DFT results

the reaction MoO2I2* → MoO2I* + I* on Mo(321) precovered with 16.2 B per nm², 1.11 nm² cell / harmonic transition-state theory on optB88-vdW//rev-vdW-DF2 (remark: the same calculation in rev-vdW-DF2 missed its lab check on clean surfaces' barriers; the search may have missed a lower arrangement of the layer; no saddle was found on the path; may be too fast, as any rise to the separated fragments isn't counted) / log10 of the reaction probability per gas-surface collision at 300 °C: 0.0
dissociative step O2* → 2 O* on the Rh(211) slab precovered to 1.7 MeCp nm⁻², periodic surface cell of 1.78 square nanometres / harmonic transition-state theory on optB88-vdW//rev-vdW-DF2 (remark: the same calculation in rev-vdW-DF2 missed its lab check on clean surfaces' barriers; the layer has a lower arrangement that the search missed; counts from the reactant's rearranged layer; the top may be too high, as its layer is in a higher form than the reactant's; any barrier to entering the layer is left out) / common logarithm of the reaction probability per surface collision from the gas phase at 300 °C, layer blocking not included: 0.0
N2H4* dissociating to NH2NH* + H* on Ru(0001) at 1.9 chd/nm², 1.59 nm² cell, chd: 1,3-cyclohexadiene / harmonic transition-state theory on r2SCAN+rVV10//rev-vdW-DF2 (remark: the same calculation in rev-vdW-DF2 missed its lab check on clean surfaces' barriers; any barrier to entering the layer is left out) / common logarithm of the reaction probability per surface collision from the gas phase at 300 °C, layer blocking not included: 0.0
the reaction Ir(EtCp)(CO)2* → Ir(CO)2* + (EtCp)* on Ir(111) precovered with 1.9 (EtCp) per nm², 1.61 nm² cell / harmonic transition-state theory on RPBE//rev-vdW-DF2 (remark: the barrier may be too high, as the path starts above the reactants' lowest state; may be too fast, as any rise to the separated fragments isn't counted) / common logarithm of the reaction probability per surface collision from the gas phase at 300 °C, layer blocking not included: -15.8